Calculated properties

bare Mo(110) versus amorphous Si3N4 with 4.3 NH2 and 4.3 NH per nm², initial uptake of Mo(CO)6 after the inhibitor acetylacetone (enol) (100 Pa; a full layer wherever it stays), partial pressure of the precursor: 10 Pa / transition-state theory on rev-vdW-DF2//r2SCAN+rVV10 (no better than guessing on published processes) (remark: this method missed its lab check on sticking probabilities; first steps on ideal surfaces, not a film's selectivity; one patch of a glass that a learned potential made; the limits are for a further step that takes 1 s or no time; the slab has a lower form; this approach missed its lab check on selectivity; uptake on Mo(110) is rough) / lower limit of the common logarithm of the Mo(110)-to-Si3N4 uptake-rate ratio at 150 °C: -13.9 / lower limit of the common logarithm of the Mo(110)-to-Si3N4 uptake-rate ratio at 250 °C: -13.8 / lower limit of the common logarithm of the Mo(110)-to-Si3N4 uptake-rate ratio at 350 °C: -12.1 / log10(uptake rate on Mo(110) / uptake rate on Si3N4) at 150 °C, upper limit: -6.1 / log10(uptake rate on Mo(110) / uptake rate on Si3N4) at 250 °C, upper limit: -5.5 / log10(uptake rate on Mo(110) / uptake rate on Si3N4) at 350 °C, upper limit: -5.2